triclinic C12H10BrN3O2S (P-1, No. 2) / r2SCAN+rVV10 shifted to the HSE06 gap / Abbe number Vd: 4.5
NaCl5 (Cm) / r2SCAN+rVV10 shifted to the HSE06 gap / Abbe number Vd: 15
hexagonal Ca3AgHf3F20 (P63/m, No. 176) / r2SCAN shifted to the HSE06 gap / Abbe number Vd: 3.4
rhombohedral sodium azide / r2SCAN shifted to the HSE06 gap / Abbe number Vd: 31
triclinic C34H30O8 (P-1, No. 2) / r2SCAN+rVV10 shifted to the HSE06 gap / Abbe number Vd: 4.9